DFT results

r²SCAN+rVV10 gives In2TeS4 (I4/m) an average second-order on-site IFC of In atoms of 154 N/m, an average second-order on-site IFC of Te atoms of 89 N/m and an average second-order on-site IFC of S atoms of 117 N/m.

DFT-r2SCAN gives VAl10 (Fd-3m) an average second-order on-site IFC of V atoms of 257 N/m and an average second-order on-site IFC of Al atoms of 107 N/m.

r²SCAN+rVV10 predicts that ordered Mg0.125Cd0.875Te (F-43m) has an average second-order on-site IFC of Mg atoms of 80 N/m, an average second-order on-site IFC of Cd atoms of 77 N/m and an average second-order on-site IFC of Te atoms of 104 N/m.

DFT-r2SCAN predicts that CaCuMg14O16 (Pmmm) has an average second-order on-site IFC of Ca atoms of 282 N/m, an average second-order on-site IFC of Cu atoms of 201 N/m, an average second-order on-site IFC of Mg atoms of 178 N/m and an average second-order on-site IFC of O atoms of 189 N/m.

DFT-r2SCAN predicts that Ba2UO2(PO4)2 (P-1) has an average second-order on-site IFC of Ba atoms of 85 N/m, an average second-order on-site IFC of U atoms of 730 N/m, an average second-order on-site IFC of P atoms of 995 N/m and an average second-order on-site IFC of O atoms of 301 N/m.

DFT-r2SCAN gives cubic lithium sulfide an average second-order on-site IFC of Li atoms of 51 N/m and an average second-order on-site IFC of S atoms of 98 N/m.

DFT-r2SCAN gives hexagonal diamond Si (P63/mmc) an average second-order on-site IFC of Si atoms of 219 N/m.

r²SCAN+U predicts that orthorhombic samarium chromite has an average second-order on-site IFC of Sm atoms of 218 N/m, an average second-order on-site IFC of Cr atoms of 373 N/m and an average second-order on-site IFC of O atoms of 203 N/m.

DFT-r2SCAN gives antiferroelectric orthorhombic lead hafnate an average second-order on-site IFC of Pb atoms of 92 N/m, an average second-order on-site IFC of Hf atoms of 337 N/m and an average second-order on-site IFC of O atoms of 165 N/m.

DFT-r2SCAN gives MgAg2In (Fm-3m) an average second-order on-site IFC of Mg atoms of 58 N/m, an average second-order on-site IFC of Ag atoms of 51 N/m and an average second-order on-site IFC of In atoms of 88 N/m.

DFT-r2SCAN gives Ca4PdO6 (R-3c) an average second-order on-site IFC of Ca atoms of 132 N/m, an average second-order on-site IFC of Pd atoms of 624 N/m and an average second-order on-site IFC of O atoms of 164 N/m.

DFT-r2SCAN gives MgCrO4 (Cmcm) an average second-order on-site IFC of Mg atoms of 139 N/m, an average second-order on-site IFC of Cr atoms of 1018 N/m and an average second-order on-site IFC of O atoms of 285 N/m.

r²SCAN+U gives Ba2CrNbO6 (P6_3/mmc) an average second-order on-site IFC of Ba atoms of 111 N/m, an average second-order on-site IFC of Cr atoms of 349 N/m, an average second-order on-site IFC of Nb atoms of 446 N/m and an average second-order on-site IFC of O atoms of 181 N/m.

DFT-r2SCAN predicts that ZnAu2O4 (I4_1/amd) has an average second-order on-site IFC of Zn atoms of 159 N/m, an average second-order on-site IFC of Au atoms of 485 N/m and an average second-order on-site IFC of O atoms of 242 N/m.

DFT-r2SCAN gives MgAlBO4 (Pnma) an average second-order on-site IFC of Mg atoms of 183 N/m, an average second-order on-site IFC of Al atoms of 367 N/m, an average second-order on-site IFC of B atoms of 487 N/m and an average second-order on-site IFC of O atoms of 332 N/m.

DFT-r2SCAN gives TbFe2B2 (I4/mmm) an average second-order on-site IFC of Tb atoms of 136 N/m, an average second-order on-site IFC of Fe atoms of 250 N/m and an average second-order on-site IFC of B atoms of 144 N/m.

DFT-r2SCAN predicts that LiSr2SiO4F (P2_1/m) has an average second-order on-site IFC of Li atoms of 66 N/m, an average second-order on-site IFC of Sr atoms of 114 N/m, an average second-order on-site IFC of Si atoms of 776 N/m, an average second-order on-site IFC of O atoms of 262 N/m and an average second-order on-site IFC of F atoms of 74 N/m.

r²SCAN+U gives YCrO4 (I4122) an average second-order on-site IFC of Y atoms of 197 N/m, an average second-order on-site IFC of Cr atoms of 732 N/m and an average second-order on-site IFC of O atoms of 230 N/m.

DFT-r2SCAN gives Mg2ZnSb2 (P3m1) an average second-order on-site IFC of Mg atoms of 56 N/m, an average second-order on-site IFC of Zn atoms of 53 N/m and an average second-order on-site IFC of Sb atoms of 89 N/m.

r²SCAN+rVV10 predicts that K2GeSe3 (P-1) has an average second-order on-site IFC of K atoms of 27 N/m, an average second-order on-site IFC of Ge atoms of 218 N/m and an average second-order on-site IFC of Se atoms of 99 N/m.

DFT-r2SCAN predicts that Rb5(HF2)F4·2H2O (Pccn) has an average second-order on-site IFC of Rb atoms of 42 N/m, an average second-order on-site IFC of O atoms of 491 N/m, an average second-order on-site IFC of H atoms of 207 N/m and an average second-order on-site IFC of F atoms of 71 N/m.

DFT-r2SCAN predicts that GaAl2N3 (Cc) has an average second-order on-site IFC of Ga atoms of 304 N/m, an average second-order on-site IFC of Al atoms of 352 N/m and an average second-order on-site IFC of N atoms of 334 N/m.

DFT-r2SCAN predicts that B19 MoRh (Pmma) has an average second-order on-site IFC of Mo atoms of 173 N/m and an average second-order on-site IFC of Rh atoms of 209 N/m.

r²SCAN+U predicts that CaInVF6 (P312) has an average second-order on-site IFC of Ca atoms of 153 N/m, an average second-order on-site IFC of In atoms of 24 N/m, an average second-order on-site IFC of V atoms of 399 N/m and an average second-order on-site IFC of F atoms of 93 N/m.

DFT-r2SCAN gives Zr6Pd7Al16 (Fm-3m) an average second-order on-site IFC of Zr atoms of 147 N/m, an average second-order on-site IFC of Pd atoms of 144 N/m and an average second-order on-site IFC of Al atoms of 133 N/m.

r²SCAN+rVV10 gives LaBi3S6 (P21/m) an average second-order on-site IFC of La atoms of 112 N/m, an average second-order on-site IFC of Bi atoms of 101 N/m and an average second-order on-site IFC of S atoms of 86 N/m.

r²SCAN+rVV10 predicts that Sb2Te2Se (R3m) has an average second-order on-site IFC of Sb atoms of 68 N/m, an average second-order on-site IFC of Te atoms of 71 N/m and an average second-order on-site IFC of Se atoms of 53 N/m.

r²SCAN+rVV10 gives MgBeTe2 (I-42d) an average second-order on-site IFC of Mg atoms of 85 N/m, an average second-order on-site IFC of Be atoms of 92 N/m and an average second-order on-site IFC of Te atoms of 116 N/m.

r²SCAN+rVV10 gives tantalum trisulfide (TaS3) (P2_1/m) an average second-order on-site IFC of Ta atoms of 299 N/m and an average second-order on-site IFC of S atoms of 158 N/m.

r²SCAN+rVV10 gives CuPdF4 (P21/c) an average second-order on-site IFC of Cu atoms of 238 N/m, an average second-order on-site IFC of Pd atoms of 356 N/m and an average second-order on-site IFC of F atoms of 137 N/m.

r²SCAN+U+rVV10 predicts that CrTa2F12 (P-1) has an average second-order on-site IFC of Cr atoms of 225 N/m, an average second-order on-site IFC of Ta atoms of 747 N/m and an average second-order on-site IFC of F atoms of 166 N/m.

r²SCAN+U gives CsUF6 (R-3) an average second-order on-site IFC of Cs atoms of 30 N/m, an average second-order on-site IFC of U atoms of 627 N/m and an average second-order on-site IFC of F atoms of 107 N/m.